- iron oxide (Fe9O10) (space group No. 2): r²SCAN+U, at 300 K with vibrations r2SCAN+U volume at 300 K including vibrational effects 10.57 Å^3/atom